- (11-20)-oriented Cu1 In1 Sn1 surface in No. 166, film thickness 8.9 Å: r²SCAN WF 4.31 eV